{"formula": "Ca2Sb2S5", "sg": "P21/c, no. 14", "case": "missing Sb atom (VSb), 4e (0.12, 0.74, 0.57), under optimal growth conditions for forming this defect", "xc": "r2SCAN+rVV10 with HSE06 band edges", "formation energy with Fermi level in mid gap [eV]": 0.95}